* m-HfO2, Si on the Hf site neighboring Ti on the Hf site, charge 0, atom: O with 1 Si at 1.69 Å and 2 Hf at 2.31 to 2.37 Å, 1.7 Å from the defect: HSE06 ΔSCF on r²SCAN geometries (remark: such values missed their lab check) core-level O 1s binding-energy shift (relative to the same site in the perfect crystal) 0.17 eV, core-level O 1s binding-energy shift (relative to the mean over O's sites in the perfect crystal) 0.43 eV
* As2Se3 [C2/m], Bi on As's site, on the 4i site with 3 Se neighbours at a mean 2.47 Å, with the pure elements as reservoirs: HSE06 (remark: not checked against measurements) formation energy with Fermi level in mid gap -0.60 eV, most stable charge with Fermi level in mid gap 0.00 e, formation energy with Fermi level at valence band top (charge 0) -0.60 eV